DFT results

Task: estimate the BEEF-vdW on rev-vdW-DF2 geometries result for an ordered monolayer of the phosphonic acid C2H7O3P (R-PO(OH)2 → RPO3H* + ½ H2, R = ethyl) on bare Cu(111) surface (molecular coverage 5.21 nm⁻², 2 per periodic cell) (remark: not checked against measurements).
Answer: ΔE_rxn per molecule (vs uncoated surface + gas, negative if favourable) -0.78 eV and WF of the uncoated surface 4.99 eV

Q: What does transition-state theory on rev-vdW-DF2//r²SCAN+rVV10 give for the reaction Ru(cymene)(chd) → Ru(cymene)* + chd* (Ru(cymene)(chd) = (1,3-cyclohexadiene)(p-cymene)ruthenium) at a full inhibitor layer of (dimethylamino)trimethylsilane (bound by SiMe3(NMe2) → SiC5H14N* + ½ H2; 1.9 per nm²), less one molecule per cell, on clean Ru(0001) surface (1.57 nm² supercell, gas pressure 10 Pa) (remark: not checked against measurements; a spectator ligand has slipped on or left its metal; an unconfirmed saddle; the product can fall back, so it assumes a further step that takes 1 s; with estimated vibrations)?
A: The log10(net TOF / s⁻¹) at 150 °C, without competing reactions is -4.4, the log10(net TOF / s⁻¹) at 250 °C, without competing reactions is -3.4 and the log10(net TOF / s⁻¹) at 350 °C, without competing reactions is -4.1.

Task: estimate the PBE0-D3(BJ)//ωB97X-D3(BJ) result for the gas-phase dissociative ionization e⁻ + FeCpCl(CO) → FeCpCl + CO⁺ + 2 e⁻ (remark: not checked against measurements; a ground state's spin is unsure).
Answer: thermodynamic energy threshold E_thr at 0 K 14.32 eV

Task: estimate the transition-state theory on r²SCAN+rVV10 result for the reaction Si-C + H2S → Si-SH + H-C of one molecule with one Si-C bond in hydrogenated amorphous silicon carbon nitride (SiCN:H) with 39 at.% H (model composition Si36N22C28H54) (attack at the Si of one SiN2C2 unit, 1.92 Å bond picked for low saddle-point energy, leaving C attached to 1 H and 3 Si at 93°, 102° and 146° to this bond) (remark: not checked against measurements; the glass is a bond-switching model; may be several orders of magnitude too high; a higher saddle may lie on the way; no tunnelling or back reaction).
Answer: log₁₀ k (k in s⁻¹, from the reactant complex, 25 °C) -7.1 and log10 per-bond rate (s⁻¹, equilibrated with 1 bar of gas, 25 °C) -7.2

Q: What does rev-vdW-DF2 give for the elementary reaction Al(N(CH3)2)3(ad) → Al(N(CH3)2)2(ad) + N(CH3)2(ad) on Al3Sc(111) (Al/Sc-terminated) (remark: this method puts whole depositions too far uphill)?
A: The reaction energy with each species adsorbed separately is 0.03 eV.

Task: estimate the r²SCAN+rVV10 result for rock salt AlN with Sc on 50% of the cation sites (stress-free, one quasi-random Al24Sc24N48 cell) (remark: this method missed its lab check).
Answer: energy relative to the wurtzite phase 10.1 meV per formula unit

Task: estimate the r2SCAN result for the 96 O atoms in amorphous In-Ga-Zn oxide (In:Ga:Zn = 5:1:3) (defect-free, quenched sample 1) (remark: not checked against measurements; a learned potential made the glass).
Answer: initial-state contribution to the oxygen 1s binding-energy shift, averaged over the 23 sites bonded to 3 indium and 1 zinc atoms and referenced to the average of all oxygen sites 0.01 eV, mean initial-state O 1s BE shift of the 11 atoms with 4 In nearest neighbors (vs. the overall O mean) -0.08 eV, initial-state O 1s core-level shift (CLS) averaged over the 5 sites bonded to 1 In, 1 Ga and 1 Zn and referenced to the mean binding energy of all O sites -0.06 eV, initial-state O 1s core-level shift (CLS) averaged over the 5 sites bonded to 1 In, 1 Ga and 2 Zn and referenced to the mean binding energy of all O sites 0.03 eV and initial-state contribution to the oxygen 1s binding-energy shift, averaged over the 4 sites bonded to 1 indium and 3 zinc atoms and referenced to the average of all oxygen sites 0.01 eV

Task: estimate the r2SCAN result for an O vacancy near the interface of amorphous Al2O3 on amorphous InGa3Zn2O8 (0.4 Å into the amorphous Al2O3 from interface 2, at a site bonded to 2 Al + 1 Ga + 1 In, Fermi level at the VBM of amorphous InGa3Zn2O8, against O2 molecules) (remark: one site in one model; not checked against measurements).
Answer: defect formation energy in charge state +1 3.82 eV

Task: estimate the ωB97M-V//ωB97X-D3(BJ) result for the gas-phase dissociation MoCpMe → MoMe + Cp (remark: not checked against measurements).
Answer: BDE at 0 K 3.33 eV

Q: What does DD-r²SCAN give for a vacancy of Zn in InGaZnO4 [P2/m] (with its cations ordered, net spin 1 μB at charge +1 and 0 μB at charge 0) (remark: one charge is never the lowest (negative U); from an extrapolated curve; such barriers missed their lab check, and real ones can be far lower)?
A: The hole capture barrier Eb (classical, CCD, initial charge state q = 0) is 0.05 eV.

Task: estimate the RPBE result for the Ti_Ag defect in elemental silver (Ag) (remark: the same calculation in PBEsol missed its lab check).
Answer: defect relaxation volume -1.1 Å³, slope of the defect formation energy versus biaxial strain in the (111) plane (tensile positive) 6 meV/% and strain derivative of the defect formation energy under uniaxial tension along [100] 1 meV/%

Task: estimate the rev-vdW-DF2 result for substitutional Nb on one Si site 3.1 Å below the Si-terminated C54-TiSi2(111) surface (indexed with a < b < c) (remark: the clean surface is partly reconstructed).
Answer: Nb height above the topmost atoms of the clean surface -2.98 Å, off-centre displacement of the niobium atom 0.21 Å, shortest d(Nb–Si) 2.66 Å, shortest d(Nb–Ti) 2.66 Å, atoms-in-molecules (AIM) charge of niobium 0.40 e and maximum host-atom displacement 0.26 Å

Task: estimate the r²SCAN+rVV10 result for a shorted capacitor of polar (Pca21) Hf0.5Zr0.5O2 (001) between Mo(110) electrodes (8 cation planes thick, ordered alloy, bcc Mo strained to fit the film, abrupt single-domain model, polarization counted from cubic fluorite, with W in place of all the outermost cations and 1 O added for each outermost cation at its top interface, polarized away from the top interface) (remark: not checked against measurements; the film became distorted at an interface).
Answer: change in the top electron barrier on going from the stoichiometric to the off-stoichiometric interface 0.61 eV

Task: estimate the HSE06-D3(BJ)//r²SCAN+rVV10 with a CCSD(T) cluster correction result for the etch step (*O)2SiF(OH) + HF(g) → (*O)2SiF2 + H2O(g) (HF replacing OH) on (0001)-oriented α-quartz (SiO2) with 9.7 × 10¹⁴ geminal surface hydroxyls per cm² (lateral cell size: 1.44 nm²) (remark: r2SCAN+rVV10 missed its lab check on barriers).
Answer: activation energy from the adsorbed state 1.20 eV, saddle-point energy relative to the separated-reactant asymptote 0.73 eV and Ea,rev (from adsorbed products) 0.88 eV

Q: What does HSE06 give for Al on Si's site next to interstitial H in 4H-SiC [P63mc] (4H polytype, charge -1, spin 1/2, on the quasi-cubic site of Si, about Cs symmetry, nucleus: Al with 4 C at 1.97 to 1.99 Å, part of the defect, 2.38 Å from the atom with the most spin) (remark: this charge is never the stable one; the isotropic part lacks core polarization)?
A: The ²⁷Al principal hyperfine constant Aii (smallest in magnitude) is 24.8 MHz, the intermediate-magnitude principal component of A(²⁷Al) is 25.2 MHz and the ²⁷Al principal hyperfine constant Aii (largest in magnitude) is 30.7 MHz.

Task: estimate the RPBE result for the In_Ni defect in MnP-type nickel monosilicide (remark: not checked against measurements).
Answer: defect relaxation volume 16.2 Å³, slope of the defect formation energy versus biaxial strain in the (001) plane (tensile positive) -230 meV/% and strain derivative of the defect formation energy under uniaxial tension along [100] -33 meV/%